Formula, Space group, System, Theory, Remark, ¹⁷O principal hyperfine coupling constant (smallest in magnitude) [MHz], ¹⁷O principal hyperfine coupling constant (middle by magnitude) [MHz], Largest-magnitude principal value of the ¹⁷O hyperfine tensor [MHz], Core-polarization contribution to the ¹⁷O isotropic hyperfine coupling constant [MHz]
monoclinic HfO2, P21/c, "C on O's site next to Ca on Hf's site, charge -1, spin 1/2, on the O site with 3 Hf at a mean 2.08 Å, about C1 symmetry, nucleus: O with 4 Hf at 2.11 to 2.23 Å, 2.69 Å from the atom with the most spin", HSE06, -, -3.99, -4.12, -9.90, 1.30
sapphire (Al2O3), -, "Ga–Cu defect pair (Ga_Al–Cu_i), charge 0, spin 1/2, about C3 symmetry, nucleus: O with 3 Al at 1.84 to 2.04 Å and 1 Ga at 1.92 Å, 1.92 Å from the atom with the most spin, mean of 3 alike", HSE06, this charge is never the stable one, -33.5, -33.7, -50.9, 3.93